Calculated properties

We ran RPBE on Cu at the Σ7 (321)[-111] symmetric tilt grain boundary in fcc Al (0.84 solute atoms per nm²) (remark: the same calculation in r2SCAN missed its lab check) and found that its energy change on moving the solute from its most stable bulk Al site to the most stable segregation site (negative if bound) is -0.35 eV. When the electron-induced dipolar dissociation of gaseous VO(NH2) into VO⁺ and NH2⁻ is calculated with PBE0-D3(BJ)//ωB97X-D3(BJ) (remark: not checked against measurements), the thermochemical threshold at 0 K is 10.08 eV. When intact adsorbed N2H4 on Ir(111), with a quarter layer of O in fcc hollows (2×2) (coverage 0.98 per nm²) is calculated with r2SCAN on r2SCAN+rVV10 geometries, the post-adsorption work function φ is 5.12 eV. We ran r2SCAN meta-GGA on a Zn atom (bonded to 4 O; 2.68 Å from the defect) at interstitial H (charge -1; as H on metal; nearest metals In at 1.8 Å, Ga at 2.6 Å, Zn at 2.7 Å, Zn at 2.7 Å and In at 2.7 Å) in amorphous In-Ga-Zn oxide (In:Ga:Zn = 2:1:1) (remark: such values missed their lab check; a learned potential made the glass; usually not the lowest form at this charge; includes a lasting rearrangement of the glass) and found that its C_Q (e²qQ/h) of ⁶⁷Zn is 20.7 MHz and its EFG tensor asymmetry is 0.17. When the dissociative attachment process e + SiOClBr → Br + SiOCl⁻ in the gas phase is calculated with r2SCAN-D4//ωB97X-D3(BJ) (remark: not checked against measurements), the thermochemical threshold at 0 K is 0.66 eV. We ran rev-vdW-DF2 on solid Ru(C12H13)(C5H5) (C12H13 has SMILES C1=CC(CCc2ccc[cH-]2)=CC1) (molecular crystal (hypothetical), prototype: Fe analogue, space group: P21/c, f.u. per primitive cell: 4, disorder: approximated by an ordered model) and found that its density ρ is 1.673 g/cm³ and its lattice parameter along the unique axis is 7.503 angstrom. When HfCp2Me2 adsorbed on bare Cu2O(111) (coverage 0.81 per nm², intact) is calculated with rev-vdW-DF2//r2SCAN+rVV10 (remark: not checked against measurements; the surface is metastable, as it has a lower form; at best metastable, as a reacted form is lower in r2SCAN+rVV10), the adsorption energy (negative if bound) is -1.48 eV. When interstitial Ag in monoclinic HfO2 [P21/c] (net spin 0 μB at charge +1 and 1 μB at charge 0) is calculated with r2SCAN meta-GGA (remark: one charge is never the lowest (negative U); from an extrapolated curve; such values missed their lab check), the Franck–Condon shift dFC in charge state 0, from the geometry of charge state +1 is 0.84 eV and the Huang–Rhys factor S for relaxation in charge state 0 from the geometry of charge state +1 is 24. We ran r2SCAN-D4/SMD//B3LYP-D4 on the Si–Si bond-breaking reaction in H2O solution between the OH⁻ anion and an edge SiH(OH)-Si unit of the H-saturated Si10 cage representing a silicon (100) facet (associative pathway, 3 additional explicit waters, etchant concentration 1 mol/L) (remark: this method missed its lab check) and found that its activation free energy at 25 °C (largest rise from the reactants or any earlier minimum) is 60.0 kJ/mol and its log10 of the Eyring rate constant per bond (s⁻¹) at 25 °C and 1 M etchant is 2.3. When the gas-phase dissociative ionization e⁻ + InMe(O2CH) → In(O2CH)⁺ + CH3 + 2 e⁻ is calculated with PBE0-D3(BJ)//ωB97X-D3(BJ) (remark: not checked against measurements), the thermochemical threshold at 0 K is 9.74 eV. We ran ωB97M-V/SMD//B3LYP-D4 on the cleavage of the Si–F bond in the SiH2(SiH3)–F cluster model of halogen-etched silicon by OH⁻ in aqueous solution (associative pathway, 3 additional explicit waters, etchant concentration 1 mol/L) (remark: this method missed its lab check; no saddle was found, so a constrained structure stands in for it) and found that its electronic energy of TS1 (Si–O bond formation and H transfer) relative to the separated reactants is -20.7 kJ/mol. When the gas-phase dissociative ionization e⁻ + SnEtCl3 → SnEtCl2 + Cl⁺ + 2 e⁻ is calculated with PBE0-D3(BJ)//ωB97X-D3(BJ) (remark: not checked against measurements), the thermochemical threshold at 0 K is 16.65 eV. We ran transition-state theory on HSE06-D3(BJ)//r2SCAN+rVV10 on bis(ethylbenzene)molybdenum adsorbed on a full inhibitor layer of (dimethylamino)trimethylsilane (bound by SiMe3(NMe2) + H* → SiC3H9* + C2H7N; 2.7 per nm²), less one molecule per cell, on OH-terminated amorphous Al2O3 (7.2 OH nm⁻²) (in-plane cell area 1.11 nm², pressure of the gas 10 Pa) (remark: not checked against measurements; crowded by its periodic images; one patch of a glass that a learned potential made; the slab has a lower form; with estimated vibrations) and found that its log10(equilibrium coverage) of the molecularly adsorbed species at 250 °C, as a fraction of sites and with reactions neglected is -5.2. When the reaction B-O + HF → B-F + H-O of one molecule with one B-O bond in BSG oxide with a 4:15 B-to-Si atomic ratio (simulation cell Si30B8O72) (transition state of attack on B bonded to 3 O at one representative 1.36 Å bond, leaving O bonded to 1 B and 1 Si, 143° bond angle at that O) is calculated with r2SCAN+rVV10 (remark: the glass is a bond-switching model), the partial-Hessian imaginary frequency (remaining host atoms fixed) is 917 cm^-1, the separation between the B under attack and the departing O is 1.52 angstrom, the interatomic distance from the attacked B center to the F of the reacting molecule is 1.68 angstrom, the distance d(F–H) between the molecule's F and the H being transferred is 1.16 angstrom and the distance of the transferred hydrogen atom from the leaving oxygen atom is 1.23 angstrom. We ran ωB97M-V//PBE0-D3(BJ) on the gas-phase reaction Hf(nBu)(NMe2)3 → HfH(NMe2)3 + C4H8 (C4H8: 1-butene) (remark: not checked against measurements) and found that its enthalpy of reaction at 298 K is 110.1 kJ/mol, its ΔG_rxn at 298 K and 1 bar is 59 kJ/mol, its ΔG_rxn at 500 K and 1 bar is 22 kJ/mol and its ΔG_rxn at 700 K and 1 bar is -16 kJ/mol. When tetragonal Ni12 P5 [I4/m] (relaxed using the r2SCAN functional) is calculated with HSE06 + Boltzmann transport with a constant mean free path (remark: not checked against measurements), the Δρ⊥/ρ0 (orbital, averaged over three axes, Bλ = 100 T·nm) is 2.6 %, the Δρ⊥/ρ0 (orbital, averaged over three axes, Bλ = 1000 T·nm) is 64 %, the longitudinal orbital magnetoresistance Δρ/ρ at Bℓ = 100 T nm, averaged over three axes is 1.0 % and the longitudinal orbital magnetoresistance Δρ/ρ at Bℓ = 1000 T nm, averaged over three axes is 17 %. We ran HSE06 on r2SCAN geometries on a Zn atom (bonded to 4 O at 1.90 to 2.08 Å) (the lower in coupling of 2 such) in amorphous In-Ga-Zn oxide (In:Ga:Zn = 2:1:3) (defect-free, quenched sample 1) (remark: such values missed their lab check; a learned potential made the glass; the sign means little, as η is near 1) and found that its C_Q (e²qQ/h) of ⁶⁷Zn is 18.7 MHz. We ran scalar-relativistic r2SCAN on a neutral Ne atom interacting with a neutral W atom in vacuum (μ < 0 if W is δ−, lowest-energy electronic solution found) and found that its dipole moment with the atoms 0.6 Å apart is -2.08 D, its dipole moment with the atoms 0.7 Å apart is -2.16 D, its dipole moment with the atoms 0.8 Å apart is -2.71 D, its dipole moment with the atoms 0.9 Å apart is -3.02 D, its dipole moment with the atoms 1 Å apart is -2.81 D and its dipole moment with the atoms 1.1 Å apart is -2.46 D. When S substituting for Si at the coincidence interface of Si-terminated CoSi2(111) with Si-terminated 3C-SiC(111) (one solute atom per 1.10 nm², matched at 9:13 surface cells, rotated by 13.9°, SiC strained by 1.5% and 1.5%) is calculated with RPBE (remark: the same calculation in r2SCAN missed its lab check; an idealized interface, with no sites tried inside the SiC; includes a transfer of charge that parted faces wouldn't have), the Rice-Wang ΔW_sep per solute, solute retained on the cleaved SiC surface (< 0 embrittling) is -1.02 eV. When the reaction LaCl3(PEt3)* + 3 H* (on O) → La vacancy holding 3 H + LaCl3(PEt3)(g) at a top La atom (originally bonded to 6 O) on unfunctionalized hexagonal La2O3(0001) (surface unit cell of 1.20 nm²) is calculated with RPBE//r2SCAN+rVV10 (remark: not checked against measurements; a state may be metastable), the energy to desorb the etch product is 1.40 eV. We ran RPBE//rev-vdW-DF2 on the reaction Zn(C2H5)2(g) + MoO2Br2(g) → Mo(s) + ZnBr2(g) + C2H6(g) + 2 CO(g) + 2 H2(g) (remark: this method missed its lab check, putting depositions too far uphill) and found that its electronic contribution to the reaction energy is 1.97 eV, its free energy change of the reaction at 200 °C, 1 bar of each gas is -0.91 eV, its free energy change of the reaction at 300 °C, 1 bar of each gas is -1.41 eV and its free energy change of the reaction at 400 °C, 1 bar of each gas is -1.92 eV. When interstitial O in a stack of amorphous SiO2 between Mo(110) electrodes with 1.8 more O per nm² (1.4 Å from the electrode's outer plane at interface 2, 8.9×10¹³ per cm²) is calculated with r2SCAN meta-GGA (remark: one site in one model; includes a wider rearrangement of the stack; not checked against measurements), the formation energy at the metal gate Fermi level, chemical potential from O2 molecules is -4.23 eV. When a Zn atom (bonded to 4 O and 1 H; to 4 O without the defect; 1.72 Å from the defect) at interstitial H (charge -1; as H on metal; nearest metals Zn at 1.7 Å, Zn at 1.7 Å, In at 2.6 Å, Zn at 2.8 Å and Zn at 3.0 Å) in amorphous InZnO_x (In/Zn = 1/3) is calculated with r2SCAN meta-GGA (remark: not checked against measurements; a learned potential made the glass; usually not the lowest form at this charge; includes a lasting rearrangement of the glass; without the cell's charged background, about 0.2 eV higher per unit of positive charge; with the core hole its sign may differ), the initial-state Zn 1s core-level shift (CLS) from the mean Zn binding energy in the defect-free film is 0.08 eV and the defect-induced initial-state shift in the Zn 1s binding energy of the same atom is 0.15 eV. We ran HSE06 hybrid DFT on a H_i-P_Si pair in β-trisilicon tetranitride [P63/m] (M_tot = 1 μ_B at q = +1, M_tot = 0 μ_B at q = 0) (remark: it has rearranged away from the named sites; one charge is never the lowest (negative U)) and found that its ΔQ (+1/0) is 1.87 amu^½ Å and its ΔR_max between charge states +1 and 0 is 0.51 angstrom. We ran harmonic transition-state theory on r2SCAN+rVV10//rev-vdW-DF2 on the reaction HI* + F* → HF* + I* on Ru(0001) (remark: the same calculation in rev-vdW-DF2 missed its lab check on barriers) and found that its lg(k_rev/s⁻¹) at 300 °C, site-normalised, unit coverages is -1.3. When a neutral C atom interacting with a neutral Ca atom in vacuum (lowest electronic state obtained, classical binary collision, repulsive part of the potential only, energy in the centre-of-mass frame) is calculated with scalar-relativistic Hartree-Fock (remark: not checked against measurements), the momentum-transport cross section for collisions at 100 eV is 2.02 Å², the momentum-transport cross section for collisions at 300 eV is 1.13 Å², the momentum-transport cross section for collisions at 1000 eV is 0.464 Å² and the momentum-transport cross section for collisions at 3000 eV is 0.180 Å². We ran vdW-DF2 on HfCl4 adsorbed on W(110)-(2×1)-O with 0.5 ML O in threefold hollows (coverage 0.88 per nm², reacted: split into HfCl3 (on O and W) and Cl (on W), 1 Hf-Cl bond opened) (remark: not checked against measurements; other products may be lower) and found that its E_ads for reactive adsorption from the gas phase (negative if exothermic) is -1.27 eV. When the gas-phase dissociative electron attachment e⁻ + TiCp(NH2) → Ti(NH2)⁻ + Cp is calculated with CCSD(T)//ωB97X-D3(BJ) (remark: not checked against measurements), the thermochemical threshold at 0 K is 3.83 eV. We ran rev-vdW-DF2 on the reaction SiH2SiH2* → 2 SiH2* on Si-terminated MnP-type RhSi(011) (axes b < a < c) (remark: not checked against measurements) and found that its ΔE_rxn (species adsorbed separately) is -0.27 eV. We ran LC-ωPBE-D3(BJ)/SMD//B3LYP-D4 on the aqueous cleavage of the Y-O bond of Y(OH)F(H2O)-OY(OH)2(H2O) (a cluster model of Y2O3) by HF2⁻ (3 further explicit waters, etchant at 1 mol/L, a path on which the metal first binds the new group) (remark: this method missed its lab check; rough, as its top isn't a saddle; the metal has fewer neighbors than in many solids, so may react far more easily than its film; the metal may hold too few waters; ωB97M-V's barriers on metals are below measured ones; forms with a further bridge, which can be much lower, were left out) and found that its activation free energy at 25 °C (largest rise from the reactants or any earlier minimum) is 39.7 kJ/mol and its log10 of the Eyring rate constant per bond (s⁻¹) at 25 °C and 1 M etchant is 5.8. When the aqueous reaction between the OH⁻ anion and SiH(SiH3)2-H (a cluster analogue of silicon) that breaks the Si–H bond (4 additional explicit waters, etchant concentration 1 mol/L, associative mechanism, alternative to the lowest-energy path located) is calculated with ωB97M-V/C-PCM//B3LYP-D4 (remark: this method missed its lab check), the activation free energy at 25 °C (largest rise from the reactants or any earlier minimum) is 72.9 kJ/mol. When Fe_i in orthorhombic TiSi2 (titanium disilicide) [Fddd] is calculated with RPBE on r2SCAN geometries (remark: not checked against measurements), the heat of solution of Fe from bulk iron is 1.29 eV.